Computed values

According to PBEsol on r2SCAN+rVV10 geometries, tantalum substituted on the hafnium site at the 180° domain wall on (010) in ferroelectric Pca2_1 HfO2 (tetragonal order retained and polar layers in registry across the DW, defect charge +1, site (0, 0, 0) of the nonpolar reference cell, 1 defect/53 Å² of DW, DW propagation by intra-tetrahedral O displacement) (remark: not checked against measurements; uncorrected for its images' field, which can attract the wall) has a domain-wall step barrier through the defect, easier direction of 0.388 eV, a harder-direction activation barrier for a domain-wall step across the defect of 0.417 eV, an overall barrier to wall passage through the defect, lower-barrier direction of 0.424 eV and an overall energy barrier for the domain wall to pass the defect, harder direction of 0.425 eV.